| formula | space group | system | theory | remark | result |
|---|---|---|---|---|---|
| gaseous ZnEt(NMe2) | - | name: (dimethylamido)(ethyl)zinc | ωB97M-V//ωB97X-D3(BJ) | a structure keeps a stray imaginary mode | E(cation, optimized) − E(cation, neutral geometry) -0.19 eV |
| an isolated pair of neutral Cd and W atoms | - | lowest electronic state found, relative to the separate atoms | scalar-relativistic PBE0 | not checked against measurements; lacks spin-orbit coupling, which matters here | interaction energy at a separation of 1.1 Å 168.0 eV; interaction energy at a separation of 1.2 Å 109.5 eV; interaction energy at a separation of 1.3 Å 72.59 eV; interaction energy at a separation of 1.4 Å 48.81 eV; interaction energy at a separation of 1.5 Å 33.19 eV; interaction energy at a separation of 1.6 Å 22.54 eV |
| gas-phase ion-pair formation e⁻ + AlMe2(PH3) → AlMe2⁻ + PH3⁺ + e⁻ | - | - | B2GP-PLYP-D3(BJ)//ωB97X-D3(BJ) | not checked against measurements | thermochemical threshold at 0 K 9.28 eV |
| HNMe2 adsorbed on Si(111), with one Cl on each top Si atom | - | coverage 0.87 per nm², intact | r2SCAN+rVV10 | not checked against measurements | Ead (negative values indicate attraction to the surface) -0.26 eV |
| 2H-molybdenum(IV) telluride | #194 | substitutional silicon on the molybdenum site, in the growth that favours it most, with chemical potentials relative to the elements of -0.29 eV for Si and -0.92 eV for Mo | r2SCAN+rVV10 with HSE06 band edges | not converged with the cell's size; not checked against measurements | formation energy in the +2 charge state with the Fermi level at the valence band maximum 1.75 eV |
| [WO₂(C₂H₄O₂)(OH)₂(H₂O)] in aqueous solution | - | distorted octahedral, singlet, ligand bound by 1 carboxyl O, protonated at carboxyl O; ligand, in any protonation state: acetate | ωB97M-V/SMD//B3LYP-D4 with no outer waters | - | IAO net charge q(W) 2.07 e; intrinsic atomic orbital charge on the acetate ligand 0.05 e; average OH ligand charge (IAO) -0.42 e; mean IAO partial charge per oxo oxygen -0.72 e; aqua ligand charge (IAO) 0.15 e; IAO charge on the most positive H 0.437 e |
| rutile SnO2 | P42/mnm | C on O's site, charge +4, C relaxed off the site, like an interstitial beside a vacancy | r2SCAN | - | distance of the carbon atom from its nominal lattice position 2.97 angstrom |
| low-density non-crystalline InGaZnO₄ (mass density 5.53 g/cm³) | - | In atom (bonded to 6 O; 2.83 Å from the defect) at interstitial H (charge +1; as a hydroxyl; nearest metals Ga at 2.5 Å, In at 2.7 Å, In at 2.7 Å, In at 2.8 Å and Zn at 3.1 Å) | r2SCAN | such values missed their lab check, which had only other elements; a learned potential made the glass | ¹¹⁵In NQCC (C_Q) 195 MHz; quadrupolar asymmetry 0.86 |
| the reaction cyclo[CH(SiI)CHCHCHCH]* → (Cp)* + SiI* on Si-terminated IrSi(011) (axes b < a < c) | - | - | RPBE//rev-vdW-DF2 | no saddle, as the path falls straight to the products; further bonds break past the saddle | activation energy along the proposed path, from the adsorbed reactant 0.17 eV |
| tantalum heminitride | #162 | hydrogen interstitial migration, no tunneling, in the slowest direction, along [001] | RPBE + harmonic transition-state theory on rescaled r2SCAN geometries and vibrations | not checked against measurements; reaching this path from the most stable site may cost more | log₁₀[D(100 °C)/(m² s⁻¹)] -18.1; log₁₀[D(400 °C)/(m² s⁻¹)] -12.7; log₁₀[D(800 °C)/(m² s⁻¹)] -10.3; diffusion Ea (local Arrhenius slope, 400 °C) 0.88 eV; log10 of the diffusion pre-exponential factor D0 (m²/s) at 400 °C -6.2 |
| α-Al2O3 | R-3c | Rh on Al's site, net spin 1 μB at charge +1 and 0 μB at charge 0 | HISS | such values missed their lab check | photon energy of vertical emission on electron capture at charge +1, if radiative 6.47 eV; vertical photoionization energy for electron emission from charge state 0 8.49 eV; Eem for hole capture at q = 0 (vertical, if radiative) 0.96 eV; vertical hole photoionization energy of the defect in charge state +1 2.98 eV |
| SiH₄ on the clean rutile TiO₂(110) surface | - | coverage 0.87 per nm², reacted: split into SiH3 (on O) and H (on O), 1 Si-H bond opened | HSE06-D3//r2SCAN+rVV10 | not checked against measurements; electrons probably enter the slab's conduction band, so it's sensitive to the cell and method; depends on the slab's thickness; other products may be lower | ΔE_ads, reactive, from the gas phase (exothermic < 0) -1.10 eV |